Si(100)-(2×1) slab fully F-capped at the dimers, one F per dimer atom, etch step F2(g) → F (on a further Si and a further Si) + F (on the site's own Si), with the surface's Si-Si parted (the first reaction of F2 near the Si-Ge back bond of (*Ge)2SiF2; once the site has reacted with 1 F2; Ge in place of three of the site's Si neighbours), surface area of 1.18 nm² per cell by transition-state theory on rev-vdW-DF2//r2SCAN+rVV10 (remark: r2SCAN+rVV10 missed its lab check on barriers; another bond may react more easily; the saddle may be that of another motion) => log10 of the pseudo-first-order rate constant in s⁻¹ per free site, from the gas at 1 Torr and 25 °C 3.0, log10 of the pseudo-first-order rate constant in s⁻¹ per free site, from the gas at 1 Torr and 250 °C 3.1, log10 of the pseudo-first-order rate constant in s⁻¹ per free site, from the gas at 1 Torr and 600 °C 3.3
amorphous HfO2 with 6.7 OH per nm², reaction HfCl4 → HfCl3* + Cl* at a full inhibitor layer of acetic acid (bound by AcOH + OH* → C2H3O2* + H2O; 6.7 per nm²), less one molecule per cell,, 1.19 nm² cell by HSE06-D3(BJ)//r2SCAN+rVV10 (remark: not checked against measurements; one patch of a glass that a learned potential made) => reaction energy to the adsorbed products, relative to the separated reactants -0.54 eV